Simulation summary

DFT (r2SCAN) run on Mn2Pd4GaSb (space group #166) finished: real part of the dielectric function at 633 nm = -2.9, Im(ε) at 633 nm = 9.4
DFT (r2SCAN) run on Sr5PdAu2 (space group I4/mcm) finished: real part of the dielectric function at 633 nm = -8.3, Im(ε) at 633 nm = 8.7
DFT (r2SCAN) run on GdAg2Si2 (space group #139) finished: real part of the dielectric function at 633 nm = 3.9, Im(ε) at 633 nm = 17
DFT (r2SCAN) run on YMg2Rh3 (space group #164) finished: real part of the dielectric function at 633 nm = -4.1, Im(ε) at 633 nm = 17
DFT (r2SCAN) run on Sr2Cu4AgAs3 (space group P-4m2) finished: real part of the dielectric function at 633 nm = 6.0, Im(ε) at 633 nm = 17
DFT (r2SCAN) run on Ti4MoPd (space group P4/mmm) finished: real part of the dielectric function at 633 nm = -4.8, Im(ε) at 633 nm = 28
DFT (r2SCAN) run on tetrahedrite Cu12Sb4S13 finished: real part of the dielectric function at 633 nm = 10, Im(ε) at 633 nm = 5.6
DFT (r2SCAN) run on ScMg3Rh3 (space group #65) finished: real part of the dielectric function at 633 nm = -1.2, Im(ε) at 633 nm = 17
DFT (r2SCAN) run on Mg3RhGa3 (space group #12) finished: real part of the dielectric function at 633 nm = -8.4, Im(ε) at 633 nm = 18
DFT (r2SCAN) run on Ca3RhPd2 (space group Cmmm) finished: real part of the dielectric function at 633 nm = -10, Im(ε) at 633 nm = 10
DFT (r2SCAN) run on Y2PdZn3 (space group #25) finished: real part of the dielectric function at 633 nm = -13, Im(ε) at 633 nm = 12
DFT (r2SCAN) run on Y3ThP4 (space group #65) finished: real part of the dielectric function at 633 nm = 10, Im(ε) at 633 nm = 6.7
DFT (r2SCAN) run on PtAl6Si2 (space group #189) finished: real part of the dielectric function at 633 nm = 11, Im(ε) at 633 nm = 46
r2SCAN+rVV10 run on cubic antiperovskite Ba3SnO finished: real part of the dielectric function at 633 nm = 7.0, Im(ε) at 633 nm = 12
DFT (r2SCAN) run on Ag5Bi (space group #65) finished: real part of the dielectric function at 633 nm = -14, Im(ε) at 633 nm = 15
DFT (r2SCAN) run on ZrCuGa (space group #194) finished: real part of the dielectric function at 633 nm = 3.6, Im(ε) at 633 nm = 24
DFT (r2SCAN) run on TaNi3S4 (space group P-43m) finished: real part of the dielectric function at 633 nm = 2.8, Im(ε) at 633 nm = 3.2
DFT (r2SCAN) run on Ta2AlC (space group #160) finished: real part of the dielectric function at 633 nm = 8.6, Im(ε) at 633 nm = 18
DFT (r2SCAN) run on CoRhTe6 (space group #148) finished: real part of the dielectric function at 633 nm = -0.55, Im(ε) at 633 nm = 30
r2SCAN+rVV10 run on AgIn4SbSe8 (space group #160) finished: real part of the dielectric function at 633 nm = 14, Im(ε) at 633 nm = 3.7
DFT (r2SCAN) run on Ta2RhPd6 (space group #12) finished: real part of the dielectric function at 633 nm = 2.6, Im(ε) at 633 nm = 26
DFT (r2SCAN) run on La2RhZn (space group #10) finished: real part of the dielectric function at 633 nm = 0.95, Im(ε) at 633 nm = 21
DFT (r2SCAN) run on SrCu4Si2 (space group #65) finished: real part of the dielectric function at 633 nm = -4.5, Im(ε) at 633 nm = 10
DFT (r2SCAN) run on Sr2Ag4In5 (space group #69) finished: real part of the dielectric function at 633 nm = -9.6, Im(ε) at 633 nm = 14